| Compound | Space group | System | Functional | Remark | Result |
|---|---|---|---|---|---|
| Zn3Al2Se6 | R3 | - | SevenNet-0 (machine-learned potential) | - | c44 18.11 GPa; Poisson's ratio (Voigt–Reuss–Hill average) 0.275; longitudinal sound speed in the polycrystalline material 3.838 km s⁻¹; transverse wave speed c_T in a polycrystalline solid 2.139 km s⁻¹; Debye temperature from elastic constants 243.4 K |
| cubic PbWF6 | Fm-3m, cubic | - | PET-MAD-S 1.6 (machine-learned potential) | - | lowest Γ-point phonon frequency excluding acoustic modes (imaginary reported as negative) 37.53 cm^-1 |
| 312 MAX phase Ti3C2Ge | - | - | LDA+SOC | - | density of states N(E) averaged over approximately E_F ± 0.4 eV 0.323 states/eV per atom |
| rhombohedral ordered InAs0.75Sb0.25 | R3m, rhombohedral | -0.5% biaxial strain parallel to (0001) | DFT-PBEsol | without LO-TO splitting | highest optical phonon frequency at Γ 214 cm^-1 |